r2SCAN on HSE06 geometries predicts that a V_Si-Cl_C pair in 4H-carborundum (4H polytype, charge 0, spin 1/2, on the hexagonal site of C and the quasi-cubic site of Si, about C1 symmetry, nucleus: C with 4 Si at 1.88 to 1.90 Å, 2.91 Å from the atom with the most spin) (remark: in a test radical the isotropic part was over 25% off the all-electron value) has an isotropic ¹³C hyperfine coupling constant of 19.0 MHz and a dipolar ¹³C hyperfine coupling constant T (A∥ = a_iso + 2T) of 6.43 MHz.